Simulation summary

| formula | symmetry | system | method | remark | result |
|---|---|---|---|---|---|
| InCo₂Nb₂ | P4/mbm, no. 127 | (101) slab, 4.2 Å film | HSE06 | doubtful: it includes the strain energy of another functional's geometry | surface energy 2.18 J/m2 |
| Pd₅PtLa₂ | Pbam, no. 55 | neutral La-on-Pd antisite defect (site 3 of 3), 32-atom cell | rev-vdW-DF2 | - | density of states within about 0.4 eV of the Fermi level 0.242 states/eV per atom |
| Mg10LaPd2 | Fmmm | Ca substituting for La, 1 in 4 | MACE-MPA-0 (machine-learned potential) | - | substitution energy 0.31 eV |
| InAuMgCa | Cmc2₁, no. 36 | (010) slab, 5.2 Å film | r2SCAN | - | mean distance to the nearest neighbour 2.813 Å; distance between the film's outermost nuclei 3.925 Å; shortest distance between two atoms 2.721 Å |
| Pd8SbP2 | C2/m | (100) surface, 10.6 Å film | PET-OMAD-S (machine-learned potential) | - | surface energy 1.23 J/m2 |
| ordered Cd₀.₆Hg₀.₄Se | Cm, no. 8 | substitutional Te on the Se site (site 3 of 5), 1 in 15 | r2SCAN+D3(BJ)-ATM | - | substitution energy 0.41 eV |
| SrSiAs2O8 | C2/m | (100) surface, 3.9 Å film | PBEsol | - | surface energy 1.67 J/m2 |
| LaPt2Ge | Pnma | (100) surface, 7.6 Å film | r2SCAN | - | work function 4.56 eV |
| AlCo₂Ru | - | slab model of the (110) surface, about 8 Å thick, with Ga for the outermost Al | HSEsol | - | calculated band gap 0.00 eV |
| AlTi₅ | Cmmm, no. 65 | - | r2SCAN+D3(BJ) | - | volume 16.5 Å³/atom |
| ordered CdS₀.₇₅Te₀.₂₅ | R3m, no. 160 | (112̄0) slab, 10.6 Å film | HISS+SOC | - | ionization potential 6.00 eV |
| Ti₅Zr | P6̄2m, no. 189 | (101̄0) slab, 4.4 Å film | BEEF-vdW | - | work function 3.50 eV |
| Cu₂LaMg | P6₃/mmc, no. 194 | (101̄0) slab, 4.0 Å film | r2SCAN+SOC | doubtful | density of states within about 0.2 eV of the Fermi level 0.930 states/eV per atom |
| Cr₂C | R3̄m, no. 166 | substitutional P on the C site, 14.3% P | MS-B86bl | - | density of states within about 0.4 eV of the Fermi level 0.883 states/eV per atom |
| PbSnGeBr₆ | P312, no. 149 | - | DD-r2SCANH | - | calculated band gap 3.18 eV |
| ordered CdS₀.₅Se₀.₅ | P4̄m2, no. 115 | neutral S-on-Se antisite defect, 32-atom cell | optB88-vdW | - | calculated widest gap near the Fermi level 0.631 eV; calculated gap between filled and empty levels 0.631 eV |
| AlAg₂F₅ | Immm, no. 71 | - | PBEsol | - | shear modulus (Hill average) 20.87 GPa; Young's modulus (Hill average) 57.20 GPa; Poisson's ratio (Hill average) 0.370; longitudinal speed of sound in a polycrystal 4.304 km/s; transverse speed of sound in a polycrystal 1.954 km/s |
| PdPtGe₄ | R3̄m, no. 166 | substitutional Ag on the Pt site, 1 in 4 | PBEsol | - | substitution energy 1.83 eV |
| Ir3Co | - | (100) film, about 8 Å thick | r2SCAN | - | density of states within about 0.2 eV of the Fermi level 1.019 states/eV per atom; spin polarisation near the Fermi level -16.37 %; largest spin moment on one atom 2.164 μB |
| AuFe₄Ti | F4̄3m, no. 216 | neutral Ti vacancy defect, 24-atom cell | PBEsol+DMFT | - | largest lasting moment of a d shell in the paramagnet 1.546 μB; largest instantaneous moment of a d shell 2.230 μB |
| NiPt₂Co | I4/mmm, no. 139 | (100) slab, 3.8 Å film | r2SCAN+rVV10 | doubtful: it includes the strain energy of another functional's geometry | surface energy 2.54 J/m2 |
| Ti2Ni2Ga | P4/mbm | neutral Ni vacancy, 30-atom cell, from the pure elements | AM05 | doubtful: it includes the strain energy of another functional's geometry | formation energy 1.20 eV |
| Nb₂Ti₅ | C2/c, no. 15 | (001) slab, 5.4 Å film | r2SCAN | doubtful: the cells may differ in a second way, such as a distortion that only some of them made, so their differences needn't come from the stated change | work function 3.56 eV |
| Au9Ag2Sn | P4/mmm | neutral Ag vacancy, 24-atom cell | vdW-DF3-opt1 | - | density of states within about 0.4 eV of the Fermi level 0.361 states/eV per atom |